| compound | case | theory | remark | result |
|---|---|---|---|---|
| a 6-atom Mg cluster on Si(100)-(2×1), with one H on each dimer atom | lowest heaped or upright form | r2SCAN+rVV10 | - | shortest Mg-Mg distance within the cluster 3.00 Å; shortest distance to a surface H atom 2.79 Å; net Bader charge on the cluster 1.47 e; net Hirshfeld spin moment on the cluster 0.0 μB; adhesion energy against the free cluster frozen in this shape (positive if bound) 1.35 eV |
| Mg_3 on clean GaN(101̄0) | energetically preferred flat adsorption geometry | r2SCAN+rVV10 | - | shortest Mg-Mg distance within the cluster 3.00 Å; shortest distance to a surface N atom 2.05 Å; net Bader charge on the cluster 3.44 e; net Hirshfeld spin moment on the cluster 0.7 μB; adhesion energy against the free cluster frozen in this shape (positive if bound) 5.52 eV |
| a 2-atom Mg cluster on monolayer MoTe2 | lowest heaped or upright form | r2SCAN+rVV10 | - | shortest Mg-Mg distance within the cluster 3.07 Å; shortest distance to a surface Te atom 3.00 Å; net Bader charge on the cluster 0.89 e; net Hirshfeld spin moment on the cluster 0.5 μB; adhesion energy against the free cluster frozen in this shape (positive if bound) 0.73 eV |
| Mg_5 on bare CoSi₂(111) terminated by a Si-Co-Si trilayer | lowest-energy non-flat-lying structure | r2SCAN+rVV10 | - | shortest Mg-Mg distance within the cluster 2.93 Å; shortest distance to a surface Si atom 2.60 Å; net Bader charge on the cluster 5.22 e; net Hirshfeld spin moment on the cluster 0.6 μB; adhesion energy against the free cluster frozen in this shape (positive if bound) 10.74 eV |
| Mg_5 on clean TiN(100) | energetically preferred flat adsorption geometry | r2SCAN+rVV10 | the flat form may be barely stable, or a saddle | shortest Mg-Mg distance within the cluster 2.95 Å; shortest distance to a surface N atom 2.14 Å; net Hirshfeld spin moment on the cluster 0.4 μB; adhesion energy against the free cluster frozen in this shape (positive if bound) 6.37 eV |